DFT results

Task: estimate the r²SCAN+rVV10 result for the etch step (*Si)2(*SiH)SiH + HCl(g) → (*Si)2SiHCl + *SiH2 (HCl breaking the Si-Si dimer bond; doped with P; P in place of a subsurface Si, two bonds from the site) on H-Si(100) surface (2×1, 1 H on each dimer atom) (A_cell = 1.18 nm²) (remark: a state is metallic, and so sensitive to the k-mesh).
Answer: barrier ZPE correction (referenced to the adsorbed initial state) -0.14 eV

Task: estimate the r²SCAN+rVV10 result for the reaction GeH4(g) → GeH3* + H* (dissociative adsorption; GeH3 goes to the N atom and H to the In atom) at two bonded surface atoms (bare In and bare N) on InN(11-20) surface without adsorbates (in-plane supercell area 1.40 nm²).
Answer: zero-point vibrational contribution to the activation energy out of the adsorbed precursor state -0.06 eV, change in the transition-state energy on including ZPE, versus separated reactants -0.03 eV, change in the pre-reaction adsorption energy on including ZPE 0.03 eV and ZPE(product) − ZPE(separated reactants) 0.00 eV